With LDA, we obtain for S4Te2Zr3 in P-3m1 a formation enthalpy of -1.4 eV atom⁻¹.

Calculations on InBN2 in P-4m2 with PET-MAD-S 1.6 (machine-learned potential) yield an average volume per atom of 10 Å^3/atom.

With HSE06, we obtain for Mg2Se4TeZn3 in R3m (-3.6% [1-100] uniaxial strain) a computed minimum direct energy gap of 1.319 eV, a total energy per atom referenced to zero strain of 6.475 meV/atom and a uniaxial stress (+ tensile, − compressive) of -2.181 GPa.

Calculations on S5SeSn2V in P3m1 with rVV10+SOC yield a net magnetic moment μ of 0.1 Bohr magnetons per atom.

Calculations on BeZn4Se2Te3 in Cm (at 2 GPa) with PBEsol (remark: doubtful) yield a ⟨ε∞⟩ of 8.188 and a polarization-averaged long-wavelength refractive index of 2.861.

With HSE06, we obtain for ZrNbNiSi3 in Amm2 an average volume per atom of 15 Å^3/atom.

With PBEsol+D3, we obtain for BeCdHgS3 in Cm a mh* (harmonic average over directions) of 0.319 m_e.

Calculations on MgAgInSn in Cm with HSE06 yield an average DOS within approximately ±0.2 eV of the Fermi level of 0.279 states/eV per atom and a Fermi velocity averaged over the Fermi surface of 7.064 10⁵ m/s.

With MACE-MPA-0 (machine-learned potential), we obtain for Mg6NbPb3Zr2 in C2/m an average volume per atom of 22 Å^3/atom.

Calculations on In2NaSbTe2 in I-4m2 with r2SCAN (remark: without LO-TO splitting) yield a highest phonon wavenumber at q = 0 (without LO–TO splitting) of 187 cm-1.

With HSE06, we obtain for zinc-blende CdTe in F-43m (shear strain of +1.5% between the [110] and [001] directions) a computed minimum direct energy gap of 1.476 eV. Experiment gives unstrained CdTe (cubic, F-43m) a band gap of 1.45 eV.

With r2SCAN, we obtain for hexagonal Al4C4Si ((0001) biaxial strain, ε = -1.5%) (remark: without LO-TO splitting) a highest phonon wavenumber at q = 0 (without LO–TO splitting) of 911 cm-1.